{"formula": "clean GaAs(111)B-2×2", "case": "neutral Be atom on Ga's site, 1.66 nm² cell", "xc": "HSE06-D3(BJ)//r²SCAN+rVV10", "remark": "r2SCAN+rVV10 missed its lab check", "6th-to-2nd-layer segregation energy, negative when segregation is favoured [eV]": -0.04, "energy change on moving the atom from the sixth to the fourth layer [eV]": 0.06}